Calculations on orthorhombic Sc3Zr4Ge6Te in Pmmn with r2SCAN+rVV10 yield a Wulff-shape surface energy Σγ_hkl A_hkl/ΣA_hkl of 0.59 J/m^2, a percentage of total facet area from the dominant form in the equilibrium morphology of 68 %, a Wulff shape flatness of 4.3, a Wulff shape elongation of 1.04, a sphericity of the equilibrium crystal shape of 0.64 and a formation energy of a 5 nm nanoparticle of -0.827 eV per atom.

With r²SCAN, we obtain for rhombohedral Zr in R-3m a Wulff-shape surface energy Σγ_hkl A_hkl/ΣA_hkl of 1.72 J/m^2, a percentage of total facet area from the dominant form in the equilibrium morphology of 21 %, a Wulff shape flatness of 1, a Wulff shape elongation of 1.05, a sphericity of the equilibrium crystal shape of 0.97 and a formation energy of a 5 nm nanoparticle of 0.354 eV per atom. When Zr (α (hcp), P63/mmc) is measured, the mean surface energy is 1.9 J/m².

Calculations on orthorhombic Pd16Se3 in C222 with r²SCAN yield a Wulff-shape surface energy Σγ_hkl A_hkl/ΣA_hkl of 0.75 J/m^2, a percentage of total facet area from the dominant form in the equilibrium morphology of 51 %, a Wulff shape flatness of 2.59, a Wulff shape elongation of 1.02, a sphericity of the equilibrium crystal shape of 0.80 and a formation energy of a 5 nm nanoparticle of 0.031 eV per atom.

Calculations on trigonal Hf3InPbB4 in P3m1 with r²SCAN yield a Wulff-shape surface energy Σγ_hkl A_hkl/ΣA_hkl of 0.91 J/m^2, a percentage of total facet area from the dominant form in the equilibrium morphology of 70 %, a Wulff shape flatness of 4.16, a Wulff shape elongation of 1, a sphericity of the equilibrium crystal shape of 0.65 and a formation energy of a 5 nm nanoparticle of -0.580 eV per atom.

With r²SCAN, we obtain for rhombohedral KSc11Se16 in R-3m a Wulff-shape surface energy Σγ_hkl A_hkl/ΣA_hkl of 0.25 J/m^2, a percentage of total facet area from the dominant form in the equilibrium morphology of 65 %, a Wulff shape flatness of 3.91, a Wulff shape elongation of 1, a sphericity of the equilibrium crystal shape of 0.67 and a formation energy of a 5 nm nanoparticle of -1.851 eV per atom.

With r²SCAN, we obtain for monoclinic BaBiO3 in P21/c a Wulff-shape surface energy Σγ_hkl A_hkl/ΣA_hkl of 0.49 J/m^2, a percentage of total facet area from the dominant form in the equilibrium morphology of 25 %, a Wulff shape flatness of 1.11, a Wulff shape elongation of 1.1, a sphericity of the equilibrium crystal shape of 0.90 and a formation energy of a 5 nm nanoparticle of -1.853 eV per atom.

With r²SCAN, we obtain for tetragonal CsBa4Nb13O22 in I4mm a Wulff-shape surface energy Σγ_hkl A_hkl/ΣA_hkl of 0.38 J/m^2, a percentage of total facet area from the dominant form in the equilibrium morphology of 80 %, a Wulff shape flatness of 7.78, a Wulff shape elongation of 1, a sphericity of the equilibrium crystal shape of 0.49 and a formation energy of a 5 nm nanoparticle of -2.604 eV per atom.

With r²SCAN, we obtain for Sm4Ni6Si6I in P-4m2 a Wulff-shape surface energy Σγ_hkl A_hkl/ΣA_hkl of 0.75 J/m^2, a percentage of total facet area from the dominant form in the equilibrium morphology of 64 %, a Wulff shape flatness of 3.68, a Wulff shape elongation of 1, a sphericity of the equilibrium crystal shape of 0.70 and a formation energy of a 5 nm nanoparticle of -0.744 eV per atom.

With r²SCAN, we obtain for trigonal Pb2Zr11N10 in P-3m1 a Wulff-shape surface energy Σγ_hkl A_hkl/ΣA_hkl of 0.25 J/m^2, a percentage of total facet area from the dominant form in the equilibrium morphology of 90 %, a Wulff shape flatness of 16.41, a Wulff shape elongation of 1 and a sphericity of the equilibrium crystal shape of 0.33.

Calculations on Sr2C3 in I-43d with r²SCAN yield a Wulff-shape surface energy Σγ_hkl A_hkl/ΣA_hkl of 0.63 J/m^2, a Wulff shape flatness of 1, a Wulff shape elongation of 1, a sphericity of the equilibrium crystal shape of 0.98 and a formation energy of a 5 nm nanoparticle of -0.007 eV per atom.

With PBEsol, we obtain for rhombohedral Zr2CN in R-3m a Wulff-shape surface energy Σγ_hkl A_hkl/ΣA_hkl of 1.65 J/m^2, a percentage of total facet area from the dominant form in the equilibrium morphology of 100 %, a Wulff shape flatness of 1, a Wulff shape elongation of 1, a sphericity of the equilibrium crystal shape of 0.81 and a formation energy of a 5 nm nanoparticle of -1.282 eV per atom.

With r²SCAN, we obtain for tetragonal Ba2AlB4O9Cl in P42nm a Wulff-shape surface energy Σγ_hkl A_hkl/ΣA_hkl of 0.89 J/m^2 and a percentage of total facet area from the dominant form in the equilibrium morphology of 46 %.

With r²SCAN, we obtain for CsCr6Te8 in P-3 a Wulff-shape surface energy Σγ_hkl A_hkl/ΣA_hkl of 0.34 J/m^2, a percentage of total facet area from the dominant form in the equilibrium morphology of 31 %, a Wulff shape flatness of 1, a Wulff shape elongation of 1.09, a sphericity of the equilibrium crystal shape of 0.94 and a formation energy of a 5 nm nanoparticle of -0.453 eV per atom.

Calculations on Pb2Ti3O8 in C2/m with r²SCAN yield a Wulff-shape surface energy Σγ_hkl A_hkl/ΣA_hkl of 0.27 J/m^2, a percentage of total facet area from the dominant form in the equilibrium morphology of 63 %, a Wulff shape flatness of 4.01, a Wulff shape elongation of 1.05, a sphericity of the equilibrium crystal shape of 0.62 and a formation energy of a 5 nm nanoparticle of -2.657 eV per atom.

Calculations on Na3Cu26 in P4/mmm with r2SCAN+rVV10 yield a Wulff-shape surface energy Σγ_hkl A_hkl/ΣA_hkl of 0.64 J/m^2, a percentage of total facet area from the dominant form in the equilibrium morphology of 71 %, a Wulff shape flatness of 4.83, a Wulff shape elongation of 1, a sphericity of the equilibrium crystal shape of 0.63 and a formation energy of a 5 nm nanoparticle of 0.159 eV per atom.

Calculations on tetragonal KCu2AsSe4 in I-42m with r2SCAN+rVV10 yield a Wulff-shape surface energy Σγ_hkl A_hkl/ΣA_hkl of 0.22 J/m^2, a percentage of total facet area from the dominant form in the equilibrium morphology of 51 %, a Wulff shape flatness of 1, a Wulff shape elongation of 1.44, a sphericity of the equilibrium crystal shape of 0.86 and a formation energy of a 5 nm nanoparticle of -0.321 eV per atom.

Calculations on monoclinic Zn5Si28P4 in P2/m with r2SCAN+rVV10 yield a Wulff-shape surface energy Σγ_hkl A_hkl/ΣA_hkl of 0.46 J/m^2, a percentage of total facet area from the dominant form in the equilibrium morphology of 78 %, a Wulff shape flatness of 6.44, a Wulff shape elongation of 1.11 and a formation energy of a 5 nm nanoparticle of 0.129 eV per atom.

Calculations on rhombohedral La4Ga6BrF in R3m with r2SCAN+rVV10 yield a Wulff-shape surface energy Σγ_hkl A_hkl/ΣA_hkl of 0.68 J/m^2, a percentage of total facet area from the dominant form in the equilibrium morphology of 57 %, a Wulff shape flatness of 3.13, a Wulff shape elongation of 1, a sphericity of the equilibrium crystal shape of 0.76 and a formation energy of a 5 nm nanoparticle of -1.206 eV per atom.

With r2SCAN+rVV10, we obtain for tetragonal NaTa4Sb2 in I4/mmm a Wulff-shape surface energy Σγ_hkl A_hkl/ΣA_hkl of 0.95 J/m^2, a percentage of total facet area from the dominant form in the equilibrium morphology of 52 %, a Wulff shape flatness of 2.44, a Wulff shape elongation of 1, a sphericity of the equilibrium crystal shape of 0.77 and a formation energy of a 5 nm nanoparticle of -0.047 eV per atom.

With r²SCAN, we obtain for ThCr2Si2-type BaRu2As2 in I4/mmm a Wulff-shape surface energy Σγ_hkl A_hkl/ΣA_hkl of 1.08 J/m^2, a percentage of total facet area from the dominant form in the equilibrium morphology of 31 %, a Wulff shape flatness of 1.83, a Wulff shape elongation of 1, a sphericity of the equilibrium crystal shape of 0.90 and a formation energy of a 5 nm nanoparticle of -0.620 eV per atom.

Calculations on Na2BaCrO5 in I4/mcm (face: (0 0 1)) with r²SCAN yield a Wulff-shape surface energy Σγ_hkl A_hkl/ΣA_hkl of 0.43 J/m^2, a percentage of total facet area from the dominant form in the equilibrium morphology of 41 %, a Wulff shape flatness of 1.04, a Wulff shape elongation of 1, a sphericity of the equilibrium crystal shape of 0.90 and a formation energy of a 5 nm nanoparticle of -2.122 eV per atom.

With r2SCAN+rVV10, we obtain for tetragonal Ba2HfS4 in I4/mmm a Wulff-shape surface energy Σγ_hkl A_hkl/ΣA_hkl of 0.61 J/m^2, a percentage of total facet area from the dominant form in the equilibrium morphology of 38 %, a Wulff shape flatness of 1.19, a Wulff shape elongation of 1, a sphericity of the equilibrium crystal shape of 0.88 and a formation energy of a 5 nm nanoparticle of -2.118 eV per atom.

With r²SCAN, we obtain for rhombohedral LaHf2NbN4 in R-3m a Wulff-shape surface energy Σγ_hkl A_hkl/ΣA_hkl of 1.31 J/m^2, a Wulff shape flatness of 1.02, a Wulff shape elongation of 1, a sphericity of the equilibrium crystal shape of 0.84 and a formation energy of a 5 nm nanoparticle of -1.504 eV per atom.

Calculations on hexagonal Hf5Ga2B8 in P-6m2 with r²SCAN yield a Wulff-shape surface energy Σγ_hkl A_hkl/ΣA_hkl of 1.77 J/m^2, a percentage of total facet area from the dominant form in the equilibrium morphology of 52 %, a Wulff shape flatness of 2.61, a Wulff shape elongation of 1, a sphericity of the equilibrium crystal shape of 0.80 and a formation energy of a 5 nm nanoparticle of -0.699 eV per atom.